DFT results

initially bare Si0.5Ge0.5(100), with buckled dimers (p(2×2)), after adsorbing 0.8 HCl per nm², 1.23 nm² surface cell
functional: r²SCAN+rVV10
remark: from a provisional projection; one random arrangement of the alloy
mean ICOHP of the intact Si–Ge back bonds before modification, for surface Si bonded to 1 Cl of the added atoms: -5.56 eV
mean ICOHP per intact Si–Ge back bond in the modified surface, surface Si carrying 1 added Cl: -5.22 eV

Ge(100) slab with HF uptake of 0.8 molecules per square nanometre, built from the bare p(2×2) surface with buckled dimers, 1.28 nm² surface cell
functional: r²SCAN+rVV10
remark: from a provisional projection
pre-modification mean ICOHP of the Ge-Ge back bonds that survive, at surface Ge that becomes bonded to 1 added F: -4.59 eV
mean ICOHP of remaining germanium–germanium back bonds after the modification at surface Ge attached to 1 added F: -5.07 eV